Simulation summary

A surface Hf atom (bonded to 6 O, and to O of the adsorbate; 1.6 Å below the adsorbate-free surface's top heavy atom; one of 2 alike) beside intact adsorbed Si(OEt)4 on hydroxylated m-HfO2(-111) slab with 2.3 singly coordinated and 2.3 bridge-bonded OH groups per nm² of surface (coverage 0.76 per nm²) was studied in HSE06 ΔSCF on r2SCAN+rVV10 geometries (remark: its lab check passed, but had no case like this; less sure for a transition metal in a compound), where its XPS chemical shift of Hf 4f7/2 from the substrate component equals 0.01 eV.